At the rMS-RPBEl level, a neutral Te vacancy (next to 2 Cd and 2 Pb) in PbCd5S3Te3 (space group Cm) (36-atom cell, from the pure elements) (remark: doubtful: it includes the strain energy of another functional's geometry) shows an E_form of 0.87 eV.